{"compound": "Ca₃MgTe₄", "space_group": "P4/mmm, #123", "method": "DD-RSH-CAM with spin-orbit coupling", "calculated excess of the least direct gap over the band gap by DD-RSH-CAM [eV]": 0.19}
{"compound": "ilmenite LiNbO₃", "method": "DD-RSH-CAM with spin-orbit coupling", "calculated excess of the least direct gap over the band gap by DD-RSH-CAM [eV]": 0.00}